Calculated properties

| Formula | Space group | Case | Method | Remark | Result |
|---|---|---|---|---|---|
| rutile tin dioxide | - | C incorporated on the O sublattice, q = -1, S = 1/2, n_def = 1 × 10²⁰ cm⁻³, no scattering by free electrons or holes | r2SCAN + T-matrix and Boltzmann transport | this method missed its lab check on dopants that give free carriers; the defect's scattering is probably a little low; leaves out scattering by the defect's spin or reorientation | mean phonon-defect scattering rate (1.5 THz) 0.26 ns⁻¹; mean phonon-defect scattering rate (2 THz) 0.89 ns⁻¹; mean phonon-defect scattering rate (3 THz) 11 ns⁻¹; mean phonon-defect scattering rate (4 THz) 25 ns⁻¹; mean phonon-defect scattering rate (6 THz) 25 ns⁻¹; mean phonon-defect scattering rate (8 THz) 55 ns⁻¹ |
| indium gallium zinc oxide | R3m | Fe incorporated on the Zn sublattice, ordered structure, charge state +1, 5 unpaired electrons, free-carrier scattering neglected, defect concentration 1 × 10²⁰ cm⁻³ | PBEsol (partly with r2SCAN force constants) + T-matrix and Boltzmann transport | the same calculation in r2SCAN missed its lab check on dopants that give free carriers; the defect's scattering is probably a little low; leaves out scattering by the defect's spin or reorientation; the real, disordered material conducts heat much less well | mean phonon-defect scattering rate (0.5 THz) 0.0024 ns⁻¹; mean phonon-defect scattering rate (1.5 THz) 0.43 ns⁻¹; mean phonon-defect scattering rate (2 THz) 1.9 ns⁻¹ |
| zinc-blende GaP | F-43m | interstitial Al, charge +1, no free-carrier scattering, 1e20 defects/cm³ | HSE06 (partly with r2SCAN force constants) + T-matrix and Boltzmann transport | the same calculation in r2SCAN missed its lab check on dopants that give free carriers; the defect's scattering is probably a little low | mean phonon-defect scattering rate (0.5 THz) 0.019 ns⁻¹; mean phonon-defect scattering rate (1 THz) 0.43 ns⁻¹; mean phonon-defect scattering rate (1.5 THz) 5.4 ns⁻¹; mean phonon-defect scattering rate (2 THz) 160 ns⁻¹; mean phonon-defect scattering rate (3 THz) 94 ns⁻¹ |